Computed values

We ran DFT-PBEsol on monoclinic Y2TaNbO8 (yttrium tantalum niobium oxide) (#3) and found that its calculated widest gap near the Fermi level is 3.551 eV and its calculated gap between filled and empty levels is 3.551 eV.
When strontium at the cesium position (Sr_Cs) (10-fold site) in orthorhombic Cs2P3 (cesium phosphide) (#69) (12.5% Sr substitution) is calculated with DFT-PBEsol (remark: doubtful), the calculated widest gap near the Fermi level is 0.530 eV.